Simulation summary

## cristobalite-type AsBO4
r²SCAN+rVV10 results
shear modulus of elasticity: 47 GPa
E: 112 GPa

## monoclinic AgGaMgTe3 in No. 9
r2SCAN results
shear modulus of elasticity: 15 GPa
E: 41 GPa

## monoclinic O2Zr5 in No. 12
r2SCAN results
shear modulus of elasticity: 83 GPa
E: 210 GPa

## tetragonal ordered Cd0.75Zn0.25S in No. 121
r2SCAN results
shear modulus of elasticity: 21 GPa
E: 56 GPa

## cubic NTi3Zr in No. 221
r2SCAN results
shear modulus of elasticity: 68 GPa
E: 179 GPa

## CuMg2InSe4 in I-42m
r2SCAN results
shear modulus of elasticity: 20 GPa
E: 53 GPa

## orthorhombic FeGaO3 in Pna21
r²SCAN+U results
shear modulus of elasticity: 77 GPa
E: 203 GPa

## orthorhombic Ca4P5Rh5 in No. 63
r²SCAN+rVV10 results
shear modulus of elasticity: 53 GPa
E: 140 GPa

## tetragonal Al5CoFe4 in No. 123
r2SCAN results
shear modulus of elasticity: 98 GPa
E: 240 GPa

## orthorhombic ordered InSb0.25P0.75 in No. 38
r²SCAN+rVV10 results
shear modulus of elasticity: 30 GPa
E: 77 GPa

## trigonal HfSe2Tl in No. 164
r²SCAN+rVV10 results
shear modulus of elasticity: 21 GPa
E: 55 GPa

## V4Si2C in Pbam
r2SCAN results
shear modulus of elasticity: 125 GPa
E: 312 GPa

## hexagonal Nb6Sn6Y in No. 191
r2SCAN results
shear modulus of elasticity: 81 GPa
E: 201 GPa

## orthorhombic IrSi
PBEsol results
shear modulus of elasticity: 93 GPa
E: 246 GPa

## tetragonal GeLa4Te3 in No. 139
r2SCAN results
shear modulus of elasticity: 31 GPa
E: 80 GPa

## orthorhombic Ag2CdSSe3Si in No. 31
r2SCAN results
shear modulus of elasticity: 15 GPa
E: 40 GPa